A missing oxygen atom in titanite (CaTiSiO₅) [C2/c] (4e site at (0, 0.07, 0.25), most favorable growth conditions for the defect) was studied in r2SCAN with HSE06 band edges (remark: further charges may be stable), where its defect formation enthalpy with the Fermi energy at midgap equals -2.02 eV.
Within r2SCAN with HSE06 band edges, a native cadmium interstitial in CdBeS₂ [Pna2₁] (growth conditions most conducive to defect formation) is found to have a defect formation enthalpy with the Fermi energy at midgap of 2.86 eV.
Within r2SCAN+rVV10 with HSE06 band edges, a lithium substitutional on mercury in HgCdTe₂ [P3m1] (growth conditions most conducive to defect formation) is found to have a defect formation enthalpy with the Fermi energy at midgap of 0.34 eV.
Within r2SCAN with HSE06 band edges, Mo on Ga's site in beta-Ga2O3 [C2/m] (site 4i at 0.09 0 0.29, in the growth that favours it most) (remark: further charges may be stable) is found to have a defect formation enthalpy with the Fermi energy at midgap of 0.01 eV.
Interstitial Cu in ZrO2 [P42/nmc] (in the growth that favours it most) was studied in r2SCAN with HSE06 band edges (remark: further charges may be stable), where its defect formation enthalpy with the Fermi energy at midgap equals 2.88 eV.
A fluorine substitutional on sulfur in tetragonal AgGaS₂ (growth conditions most conducive to defect formation) was studied in r2SCAN with HSE06 band edges, where its defect formation enthalpy with the Fermi energy at midgap equals 1.18 eV.
A silicon substitutional on aluminum in Al₄SnSe₇ [Pc] (2a (0, 0.06, 0), allowed μ_i giving the lowest defect ΔH_f) was studied in r2SCAN+rVV10 with HSE06 band edges (remark: further charges may be stable), where its defect formation enthalpy with the Fermi energy at midgap equals 0.59 eV.
Within r2SCAN with HSE06 band edges, a native selenium interstitial in CuInZrSe₃ [Cmcm] (growth conditions most conducive to defect formation) (remark: further charges may be stable) is found to have a defect formation enthalpy with the Fermi energy at midgap of 2.35 eV.